Calculated properties

Au<sub>7</sub>Cu (C2/m) (under biaxial strain of +1% in the (100) plane) was studied in MACE-MPA-0 (machine-learned potential), where its volume equals 17.6 Å³ per atom.
Within PBE+D3(BJ), Al<sub>4</sub>Te<sub>2</sub>SeS (P3) is found to have a harmonic mean of the directional hole effective masses of 0.335 m_e and a total energy with respect to the P3m1-ordered phase of -3.885 meV atom⁻¹.